{"formula": "amorphous InGaZnO₄", "case": "In atom (bonded to 6 O; 3.94 Å from the defect) at an O vacancy (charge 0; the missing O was bonded to 2 Ga and 1 Zn; nearest metals Ga at 1.6 Å, Zn at 1.6 Å, Ga at 1.7 Å, Zn at 3.1 Å and In at 3.3 Å)", "xc": "DFT (r2SCAN)", "remark": "such values missed their lab check, which had only other elements; a learned potential made the glass", "C_Q(¹¹⁵In) [MHz]": -211, "EFG asymmetry parameter η": 0.41}
{"formula": "gaseous AgI", "case": "name: silver monoiodide", "xc": "ωB97M-V//ωB97X-D3(BJ)", "remark": "not checked against measurements; includes a large, rough spin-orbit shift", "adiabatic IP [eV]": 8.50}
{"formula": "ZrNiH", "sg": "Cmcm", "case": "geometry optimized at the r²SCAN level, axis convention a < c < b", "xc": "r²SCAN+SOC + Boltzmann transport with a constant mean free path", "remark": "not checked against measurements", "orbital contribution to the transverse MR ratio (3-axis avg., B·λ = 100 T·nm) [%]": 1.5, "orbital contribution to the transverse MR ratio (3-axis avg., B·λ = 1000 T·nm) [%]": 36, "longitudinal orbital MR (three-axis average, field × mean free path = 100 T nm) [%]": 0.75, "longitudinal orbital MR (three-axis average, field × mean free path = 1000 T nm) [%]": 15}
{"formula": "a-In–Ga–Zn–O with cation ratio In:Ga:Zn = 1:4:1", "case": "O atom (bonded to 2 Ga and 1 Zn; 3.91 Å from the defect) at an O vacancy (charge 0; the missing O was bonded to 1 In and 2 Ga; nearest metals Ga at 1.3 Å, Ga at 1.6 Å, In at 2.2 Å, In at 3.4 Å and Ga at 3.4 Å)", "xc": "LAK on r²SCAN geometries", "remark": "such values missed their lab check; a learned potential made the glass; the sign means little, as η is near 1", "¹⁷O quadrupolar coupling constant C_Q [MHz]": 3.62}
{"formula": "F-43m phase of GaAs with Te-for-As substitution at 6.25% of the As positions (doping level 1.4×10²¹ cm⁻³)", "case": "neutral dopants in a periodic supercell, undoped r2SCAN lattice parameters, without SOC", "xc": "LAK on r²SCAN geometries", "remark": "not checked against measurements; the sampled k-points may miss some valleys", "E_F − E_C (undoped host with the same number of electrons in jellium) [eV]": 0.697}
{"formula": "Cu_2 cluster on monolayer MoSe₂", "case": "unreacted on the surface", "xc": "DFT (PBEsol)", "remark": "the same calculation in r2SCAN+rVV10 missed its lab check", "energy of the heaped or upright form less the flat-lying form [eV]": 0.03}
{"formula": "amorphous SiO2 of ordinary density, built by bond switching", "case": "reaction Si-O + H2O → Si-OH + H-O of one molecule with one Si-O bond, at one 1.62 Å bond picked as typical, with the attacked Si bonded to 4 O, and the leaving O to 2 Si at an angle of 157° to the bond", "xc": "PBE0-D3(BJ) on r²SCAN+rVV10 geometries", "remark": "the glass is a bond-switching model", "theoretical electronic gap of the cell at k = 0 before the gas molecule enters [eV]": 8.31, "theoretical band gap E_g of the simulation cell (Γ point, pre-reactive complex) [eV]": 7.75, "theoretical gamma-point energy gap of the simulation cell at the TS geometry [eV]": 7.63, "theoretical product-state energy gap of the cell at the Gamma point [eV]": 8.17}
{"formula": "ZnO(0001) (wurtzite, hydroxylated, 5.6 bridging OH/nm²)", "case": "surface O atom (bonded to 2 Zn, and to In of the adsorbate; 0.2 Å above the adsorbate-free surface's top heavy atom) beside the adsorbed product of the step O-InMe2* + H2O → O-InMe(OH)* + CH4 (earlier: InMe3 binds at O-H and loses Me as CH4), coverage 0.92 × 10¹⁴ cm⁻²", "xc": "r²SCAN on r²SCAN+rVV10 geometries", "remark": "the slab has an unscreened polarization field; the product may have lower forms", "Bader atomic charge q(O) in the electronic ground state [e]": -1.26, "Bader atomic charge q(O) in the core-hole final state, hole charge counted [e]": -0.79}